{"compound": "YCuW2O8", "space_group": "P2/c", "method": "a calculation of effective masses (r2SCAN on HSE06's structure, without spin-orbit coupling)", "hole effective mass in the lightest direction [m_e]": 2.95, "maximum eigenvalue of the hole effective-mass tensor [m_e]": 9.06, "vertical energy spacing from the valence band edge to the next band below [eV]": 0.29, "minimum interband spacing to the next-higher band over near-edge electron states [eV]": 0.05, "minimum VB1–VB2 splitting over states near the VBM [eV]": 0.06, "energy separation between the CBM and the opposite-spin conduction band edge [eV]": 0.00}
{"compound": "Hg3ZrS2Cl6", "space_group": "P21/c", "method": "a calculation of effective masses (r2SCAN on HSE06+D3's structure, without spin-orbit coupling)", "hole effective mass in the lightest direction [m_e]": 1.85, "maximum eigenvalue of the hole effective-mass tensor [m_e]": 7.92, "vertical energy spacing from the valence band edge to the next band below [eV]": 0.10, "minimum interband spacing to the next-higher band over near-edge electron states [eV]": 0.00, "minimum VB1–VB2 splitting over states near the VBM [eV]": 0.00, "energy separation between the CBM and the opposite-spin conduction band edge [eV]": 0.00}
{"compound": "AlSn2TaO6", "space_group": "No. 163", "method": "a calculation of effective masses (r2SCAN on HSE06's structure, without spin-orbit coupling)", "hole effective mass in the lightest direction [m_e]": 0.43, "maximum eigenvalue of the hole effective-mass tensor [m_e]": 0.87, "vertical energy spacing from the valence band edge to the next band below [eV]": 0.99, "minimum interband spacing to the next-higher band over near-edge electron states [eV]": 0.07, "minimum VB1–VB2 splitting over states near the VBM [eV]": 0.59, "energy separation between the CBM and the opposite-spin conduction band edge [eV]": 0.00}
{"compound": "Ca3GeSe2S2", "space_group": "No. 8", "method": "r2SCAN", "hole effective mass in the lightest direction [m_e]": 0.13, "maximum eigenvalue of the hole effective-mass tensor [m_e]": 0.50, "hole density-of-states effective mass [m_e]": 0.27, "vertical energy spacing from the valence band edge to the next band below [eV]": 2.29, "minimum VB1–VB2 splitting over states near the VBM [eV]": 2.20, "depth of the highest opposite-spin valence state below the valence band maximum [eV]": 0.00}
{"compound": "LiZn3SbSe2", "space_group": "Imm2", "method": "a calculation of effective masses (r2SCAN on HSE06's structure, without spin-orbit coupling)", "hole effective mass in the lightest direction [m_e]": 0.15, "maximum eigenvalue of the hole effective-mass tensor [m_e]": 19.23, "vertical energy spacing from the valence band edge to the next band below [eV]": 1.33, "minimum interband spacing to the next-higher band over near-edge electron states [eV]": 1.54, "minimum VB1–VB2 splitting over states near the VBM [eV]": 0.21, "mean m* of the heavier charge carrier (r²SCAN) [m_e]": 0.39}
{"compound": "Zn2AsN3", "space_group": "No. 36", "method": "a calculation of effective masses (r2SCAN on HSE06's structure, without spin-orbit coupling)", "hole effective mass in the lightest direction [m_e]": 0.75, "maximum eigenvalue of the hole effective-mass tensor [m_e]": 1.68, "vertical energy spacing from the valence band edge to the next band below [eV]": 0.53, "minimum vertical separation between the two lowest conduction bands near the CBM (r2SCAN) [eV]": 2.26, "minimum VB1–VB2 splitting over states near the VBM [eV]": 0.26}
{"compound": "ordered InAs0.5P0.5", "space_group": "No. 156", "method": "a calculation of effective masses (r2SCAN on HSE06+D3's structure, without spin-orbit coupling)", "hole effective mass in the lightest direction [m_e]": 0.48, "maximum eigenvalue of the hole effective-mass tensor [m_e]": 12.21, "vertical energy spacing from the valence band edge to the next band below [eV]": 0.00, "minimum interband spacing to the next-higher band over near-edge electron states [eV]": 0.33, "minimum VB1–VB2 splitting over states near the VBM [eV]": 0.00, "mean m* of the heavier charge carrier (r²SCAN) [m_e]": 0.71}
{"compound": "Li5SbO5", "space_group": "C2/m", "method": "a calculation of effective masses (r2SCAN on HSE06's structure, without spin-orbit coupling)", "hole effective mass in the lightest direction [m_e]": 1.20, "maximum eigenvalue of the hole effective-mass tensor [m_e]": 4.79, "vertical energy spacing from the valence band edge to the next band below [eV]": 0.86, "minimum interband spacing to the next-higher band over near-edge electron states [eV]": 2.06, "minimum VB1–VB2 splitting over states near the VBM [eV]": 0.01}
{"compound": "BiBr3", "space_group": "Immm", "method": "r2SCAN+D4", "hole effective mass in the lightest direction [m_e]": 0.25, "maximum eigenvalue of the hole effective-mass tensor [m_e]": 2.47, "vertical energy spacing from the valence band edge to the next band below [eV]": 0.62, "mean in-plane effective mass of holes mh* [m_e]": 0.44}
{"compound": "TlCuHfSe3", "space_group": "No. 63", "method": "a calculation of effective masses (r2SCAN on HSE06's structure, without spin-orbit coupling)", "hole effective mass in the lightest direction [m_e]": 0.24, "vertical energy spacing from the valence band edge to the next band below [eV]": 0.32, "minimum interband spacing to the next-higher band over near-edge electron states [eV]": 0.00, "minimum VB1–VB2 splitting over states near the VBM [eV]": 0.25, "mean m* of the heavier charge carrier (r²SCAN) [m_e]": 0.63}
{"compound": "rock salt CdS", "space_group": "No. 225", "method": "a calculation of effective masses (r2SCAN on HSE06's structure, without spin-orbit coupling)", "hole effective mass in the lightest direction [m_e]": 0.52, "maximum eigenvalue of the hole effective-mass tensor [m_e]": 0.52, "vertical energy spacing from the valence band edge to the next band below [eV]": 0.00, "minimum interband spacing to the next-higher band over near-edge electron states [eV]": 5.00, "smallest r²SCAN direct gap between the top two valence bands near the band edge [eV]": 0.00, "experimental value": "CdS (phase not stated): hole mass = 0.8 m_e (weighted average)"}
{"compound": "YTeCl", "space_group": "No. 59", "method": "a calculation of effective masses (r2SCAN on HSE06+D3's structure, without spin-orbit coupling)", "hole effective mass in the lightest direction [m_e]": 0.23, "maximum eigenvalue of the hole effective-mass tensor [m_e]": 7.37, "vertical energy spacing from the valence band edge to the next band below [eV]": 0.74, "minimum interband spacing to the next-higher band over near-edge electron states [eV]": 0.00, "minimum VB1–VB2 splitting over states near the VBM [eV]": 0.65}